DFT results

According to HSE06 (partly with r2SCAN force constants) + T-matrix, a Ta_Al center in wurtzite aluminum nitride (q = +2) (remark: not checked against measurements; the defect's scattering is probably a little low; a charged defect's resonance can depend on the cell's size) has a lowest frequency of resonant phonon scattering, identified from phase shifts, sharp or broad of 3.3 THz.
At the LAK on r2SCAN geometries level, a Zn atom (with a share of the trapped electrons; neighbours O at 1.92, 1.99 and 2.04 Å; nearest metal Zn at 2.47 Å; 1.81 Å from the defect) at an O vacancy with one H 2.7 Å away (charge -1; as H on metal; the missing O was bonded to 1 In and 2 Zn; the metals nearest to the vacant site are Zn at 1.2 Å, Zn at 1.8 Å, In at 2.3 Å, Ga at 2.9 Å and Ga at 2.9 Å) in InGaZnO4 in the amorphous phase (remark: such values missed their lab check; a learned potential made the glass; metals trap two of the electrons, and in HSE06 such forms are almost never as stable as charge +1) shows a ⁶⁷Zn quadrupole coupling constant (C_Q) of -14.8 MHz and a quadrupole asymmetry parameter η of 0.47.
At the r2SCAN on HSE06 geometries level, an As_Ga center in beta-gallium oxide (defect charge +1, S = 1/2, Ga position (4 × O, d_avg = 1.84 Å), ~Cs point symmetry) (remark: this charge is never the stable one) shows a total spin-up minus spin-down population of the As atoms of 0.32 electrons, a total spin-up minus spin-down population of the Ga atoms of 0.04 electrons and a total spin-up minus spin-down population of the O atoms of 0.64 electrons.
According to DD-r2SCAN, the (Ga_Al + Y_Al) complex in alpha-alumina (space group R-3c) (most stable geometry for each charge state) (remark: its two charges lie on unlike sites or axes; not checked against measurements) has a (+/0) CTL above the VBM of 1.45 eV, a pressure coefficient of the (+1/0) charge transition level with respect to the valence band edge of -6 meV/GPa and a pressure dependence of the (+1/0) level depth below E_C, d(E_C − E_T)/dP of 56 meV/GPa.
At the TASK level, a regular Si-Si bond with added N near the interface of Si4O5N2 on Si(001) (z = 1.0 Å into Si, with z = 0 at interface 1) (remark: one site in one model; the same calculation in HSE06 missed its lab check) shows a defect level (0/-1) above E_V of silicon of 0.11 eV.
According to optB88-vdW//rev-vdW-DF2, HCO adsorbed on a Ru(0001) slab already carrying 3.1 Me-amd per nm² (1.59 nm² cell, Me-amd: N,N'-dimethylacetamidinate) (remark: the same calculation in rev-vdW-DF2 missed its lab check on clean surfaces; an adsorbed state may be short-lived) has a ΔE_form with CH4, H2O and H2 gases as the energy reference of 1.36 eV.
According to r²SCAN, a Zn atom (bonded to 4 O and 1 H; to 4 O without the defect; 1.79 Å from the defect) at interstitial H (charge -1; as H on metal; nearest metals Zn at 1.7 Å, Zn at 1.8 Å, Zn at 2.9 Å, Zn at 2.9 Å and In at 3.1 Å) in amorphous In-Ga-Zn-O (In:Ga:Zn = 5:1:6) (remark: such values missed their lab check; a learned potential made the glass; usually not the lowest form at this charge) has a ⁶⁷Zn quadrupole coupling constant (C_Q) of 17.7 MHz and a quadrupole asymmetry parameter η of 0.84.
At the HSE level, an Ag_In center in bixbyite indium oxide (In sublattice position coordinated by 6 O atoms, mean separation 2.18 Å, total spin magnetization 0 μB (charge state +2), 1 μB (charge state +1)) (remark: a lower electronic state was found; such values missed their lab check) shows a photoluminescence linewidth at 0 K for recombination of a conduction-band electron with the defect in charge state +2 of 0.47 eV.
At the rev-vdW-DF2 level, the band of the Si-O stretch of O bonded to Hf and Si (mixed with the Si-O stretch of OH bonded to Si; one mode per cell) at the reacting site before the step O-H* + O-Hf(C5H5)(NMe2)2* → (O)2Hf(C5H5)(NMe2)* + HNMe2 (earlier: HfCp(NMe2)3 binds at O-H and loses NMe2 as HNMe2) on amorphous SiO2 surface model (OH coverage = 4.1 nm⁻²) (1.5 nm² supercell) (remark: such values missed their lab check in r2SCAN+rVV10; one small patch, and a learned potential made the glass) shows a ν̃_harm of 949 cm-1.
At the HSE level, the (F_O + Lu_Hf) complex in baddeleyite-type hafnium oxide (charge +1, spin 1/2, on the O site with 3 Hf at a mean 2.08 Å, about C1 symmetry, nucleus: Lu with 6 O at 2.14 to 2.38 Å and 1 F at 2.22 Å, part of the defect, 2.38 Å from the atom with the most spin) shows a Voronoi atomic spin population ρ of 0.003 electrons, a local s-channel spin population (PAW-sphere projection) of -0.001 electrons, a site-projected net spin of p character (PAW sphere) of 0.001 electrons, an integrated d spin density inside the atomic PAW sphere of -0.001 electrons and an atomic f spin population ρ_f (PAW sphere) of 0.004 electrons.
According to HSE06-D3(BJ)//r2SCAN+rVV10, the etch step (*N)Si(OH)3 + H2O(g) → *NH + Si(OH)4(g) (H2O breaking the last Si-N back bond, with a neighbouring group of the surface as the proton's relay; once the site has reacted with 2 H2O) on amorphous Si3N4 slab bearing 4.3 NH2 and 4.3 NH per square nanometer of surface (scission of the 1.75 Å bond at the Si with starting bonds Si-O 1.62, 1.64, 1.64 Å and Si-N 1.75 Å, in-plane cell area 1.16 nm²) (remark: one patch of a glass that a learned potential made; one site of one small amorphous model; the surface is metastable, as it has a lower form) has a calculated electronic gap of the starting thin slab model, counting surface states of 4.82 eV, a highest occupied orbital energy of the initial slab on the absolute vacuum scale of -5.97 eV and an energy of the lowest unoccupied state of the initial slab, referenced to vacuum of -1.15 eV.
According to r2SCAN ΔSCF on r2SCAN+rVV10 geometries, a surface W atom (bonded to H and 10 W, and to C and Ga of the adsorbate; 0.1 Å above the adsorbate-free surface's top heavy atom; one of 2 alike) beside intact adsorbed GaMe3 on clean (110) surface of tungsten (θ = 0.88 nm⁻²) (remark: its lab check passed, but had no case like this; at best metastable, as a reacted form is lower) has a W 4f7/2 core-level binding energy relative to E_F (calibrated against one experimental peak) of 31.32 eV, a ΔBE(W 4f7/2) vs. the substrate peak of -0.07 eV, a W 4f7/2 core-level shift excluding final-state screening, relative to the same line of the substrate of 0.10 eV and a W 4f7/2 XPS shift due to final-state effects, measured from the substrate's own peak of -0.17 eV.
At the HSE level, Na interstitial near the SiO2/Si3N4 interface (amorphous Si3N4 layer, 4.4 Å away from interface 2, bonded to 4 nitrogen atom(s) when the charge is +1 and 4 when it is -1) (remark: one site in one model; a metastable level; this method missed its lab check) shows a (0/-1) charge transition level above the VBM of amorphous SiO2 of 3.96 eV and a (0/-1) charge transition level below the CBM of amorphous SiO2 of 3.51 eV.
At the rev-vdW-DF2 level, atomic S on the Si/Ti-terminated C54-TiSi2(131) surface (axes chosen so that a < b < c, 1.4 sulfur atoms per square nanometre, energetically most favourable site) shows a maximum relaxation distance of any host atom of 0.17 Å and a host-lattice strain energy of 0.16 eV.
According to HSE, the (B_C + Mg_Si) complex in 4H-silicon carbide (4H polytype, charge 0, spin 1/2, on the hexagonal site of Si and the quasi-cubic site of C, about C1 symmetry, nucleus: Si with 4 C at 1.86 to 1.89 Å, 1.86 Å from the atom with the most spin, the lower in isotropic coupling's size of 2 such) (remark: this charge is never the stable one; the isotropic part lacks core polarization) has a ²⁹Si Fermi contact term of 25.9 MHz and an A_dip(²⁹Si) (A∥ = A_iso + 2A_dip) of 0.49 MHz.
At the HSE06 on r2SCAN geometries level, Hg-doped InP (F-43m, 6.1×10²⁰ cm⁻³, 3.12% of In sites substituted) (periodic dopant array, charge state q = 0, cell fixed to the undoped r2SCAN+rVV10 lattice, no SOC) (remark: not checked against measurements) shows a rigid-band E_V − E_F of the undoped host at the same hole density of 0.182 eV and a DOS at the Fermi level in the rigid-band approximation (undoped host, same hole density) of 5.1e+21 per eV per cm³.
At the PBEsol on r2SCAN geometries level, Hf diffusion by exchange with a vacancy in orthorhombic nickel monosilicide (NiSi) (space group Pnma) (Ni-site species + V_Ni pair, cell setting with b < a < c) (remark: the same calculation in r2SCAN missed its lab check; an upper bound) shows an activation energy of diffusion at a fixed vacancy concentration of 1.42 eV.
According to HSE06 on r2SCAN geometries, an O atom (bonded to 2 In and 1 Zn; to 2 In and 2 Zn without the defect; 3.19 Å from the defect) at an O vacancy (charge +2; the missing O was bonded to 2 In and 2 Zn; nearest metals Zn at 2.1 Å, In at 2.2 Å, In at 2.4 Å, Zn at 3.1 Å and In at 3.8 Å) in amorphous In-Ga-Zn-O (In:Ga:Zn = 3:1:1) (remark: such values missed their lab check; a learned potential made the glass) has a C_Q(¹⁷O) of 4.44 MHz.
According to r2SCAN+rVV10//rev-vdW-DF2, the C–O cleavage step CO(a) → C(a) + O(a) on the Ir(111) facet precovered by CO at a surface density of 3.9 per nm² (1.03 nm² surface supercell) (remark: not checked against measurements) has a Δ_rE for separately adsorbed species of 1.11 eV.
According to HSE06 on r2SCAN geometries, a Zn atom (bonded to 3 O and 1 H; to 4 O without the defect; 1.72 Å from the defect) at interstitial H (charge -1; as H on metal; nearest metals Zn at 1.6 Å, Zn at 1.7 Å, Zn at 3.1 Å, Zn at 3.5 Å and Ga at 3.5 Å) in amorphous Ga-Zn oxide (Ga:Zn = 1:5) (remark: such values missed their lab check; a learned potential made the glass; usually not the lowest form at this charge; includes a lasting rearrangement of the glass) has a ⁶⁷Zn quadrupole coupling constant (C_Q) of 25.9 MHz.
According to r2SCAN+rVV10, Si(OEt)4 adsorbed on bare hexagonal La2O3(0001) (molecular adsorption, coverage 0.83 nm⁻²) has a shortest bond from adsorbate O to surface La of 2.54 Å, a shortest bond from adsorbate Si to surface O of 1.74 Å, a largest change in Si-O bond length on adsorption of 0.109 Å and a largest change in C-O bond length on adsorption of -0.017 Å.
According to HSE06 on r2SCAN geometries, S-site As at the (111) ISF in cubic zinc sulfide (ZnS) (space group F-43m) (q = -1) (remark: not checked against measurements) has a dopant segregation energy at the site closest to the fault plane, taken from the side of the polar fault with the lower dopant energy, negative values meaning segregation is favored of 0.021 eV and a dopant segregation energy at the most favorable site near the fault, taken from the side of the polar fault with the lower dopant energy, negative values meaning segregation is favored of 0.000 eV.
According to HSE, the (Au_Si + Li_i) complex in diamond cubic silicon (charge 0, spin 1, about C3v symmetry, nucleus: Si with 4 Si at 2.33 to 2.35 Å, 6.11 Å from the atom with the most spin, mean of 3 alike) (remark: the ground state is unsure; the isotropic part lacks core polarization) has a ²⁹Si principal hyperfine coupling constant (smallest in magnitude) of -4.51 MHz, a ²⁹Si hyperfine parameter A_2 (principal values ordered by magnitude) of -4.66 MHz and a largest-magnitude principal value of the ²⁹Si hyperfine tensor of -9.52 MHz.
At the HISS level, a Nb_Zr center in monoclinic zirconia (net spin moment: 0 μB for charge +1, 1 μB for charge 0) (remark: the host also self-traps holes; such values missed their lab check) shows a vertical emission energy for radiative hole capture at charge state 0 of 3.19 eV and a vertical photoionization energy for hole emission from charge state +1 of 5.20 eV.
According to r2SCAN ΔSCF on HSE06 geometries, an Al atom (bonded to 1 H at 1.62 Å and 4 O at 1.86 to 1.91 Å; bonded to the added H; 4.3 Å into the amorphous Al2O3 from the interface at the Ga face (0001) of GaN) at interstitial H (charge -1; 5.2 Å into the amorphous Al2O3 from the interface at the Ga face (0001) of GaN) in a stack of Al2O3-on-GaN heterostructure with (0001) substrate orientation (remark: atoms' shifts narrowly missed their lab check; one small model of the interface; the glass has partly ordered; atoms move off their sites; the frozen core made Al's shifts 12% off in test molecules) has an Al 2p binding energy shift with respect to the same atom without the defect of -1.04 eV.
According to PBE0-D3(BJ)//ωB97X-D3(BJ), gaseous TeCl(NiPr2) (name: chloro(diisopropylamido)tellurium) (remark: not checked against measurements; the ion is at best metastable) has an ionization energy (adiabatic) of 7.43 eV.
At the HSE level, the (N_O + N_O) complex in rutile tin dioxide (space group P4_2/mnm) (charge +2, spin 1, about C1 symmetry, nucleus: O with 3 Sn at 2.06 Å, 3.61 Å from the atom with the most spin) shows a principal component of A(¹⁷O) with the smallest absolute value of -3.76 MHz, an oxygen-17 hyperfine interaction tensor eigenvalue with the middle absolute value of -4.28 MHz, a ¹⁷O HFC principal value A_ii (greatest in magnitude) of -11.4 MHz and a core-polarization contribution to the ¹⁷O isotropic hyperfine coupling constant of 2.07 MHz.
At the harmonic transition-state theory on rev-vdW-DF2 level, H loss from SiHCl3* to give SiCl3* and H* on the Si-terminated (110) facet of Mo3Si already carrying 14.8 F adatoms per nm² (1.35 nm² surface supercell) (remark: this method missed its lab check on clean surfaces' barriers; the surface itself rearranges; the layer rearranges into a lower form than its reference; the layer has a lower arrangement that the search missed; counts from the reactant's rearranged layer; the top may be too high, as its layer is in a higher form than the reactant's; may include a further rebuilding of the surface; the barrier may be too low, as DFT didn't follow the whole path) shows a log10 of the forward rate constant in s⁻¹ at 200 °C of -2.9, a log10 of the forward rate constant in s⁻¹ at 300 °C of -0.4 and a log10 of the forward rate constant in s⁻¹ at 400 °C of 1.4.
According to rev-vdW-DF2, the reaction Ti(CH3)2(NH3)Cp2* → Ti(CH3)2Cp2* + NH3* on N/Ti-terminated TiN(100) (remark: this method missed its lab check) has an E_a from the adsorbed reactant of 0.67 eV.
At the LAK on r2SCAN geometries level, an In atom (bonded to 6 O at 2.10 to 2.39 Å) in a-In-Zn-O (cation ratio In:Zn = 1:1) (quenched structure 6, no defects) (remark: such values missed their lab check, which had only other elements; a learned potential made the glass; the sign means little, as η is near 1) shows a ¹¹⁵In NQCC (C_Q) of 171 MHz.
At the r²SCAN level, layered hexagonal GaN co-doped with 4.17 cat% Mg and 4.17 cat% Ge, held flat (no applied stress, one SQS realization with cell contents Ga44Mg2Ge2N48) (remark: not checked against measurements) shows an a lattice parameter of 3.310 Å and a c of 4.717 Å.
According to r2SCAN+rVV10, a 6-atom palladium cluster supported on clean CoSi2(111) with Si-Co-Si trilayer termination (most stable structure located, not reacted with the substrate) (remark: this method missed its lab check; a larger cell may hold a lower, longer shape; the flat form isn't level) has an energy released per atom when isolated adatoms aggregate into the cluster (positive if exothermic) of -0.47 eV, an adatom detachment energy (one atom, final state an isolated adatom) of -0.73 eV, a binding energy per atom relative to free atoms (positive = bound) of 4.96 eV and a fragmentation energy into adsorbed clusters of 3 and 3 atoms of 1.04 eV.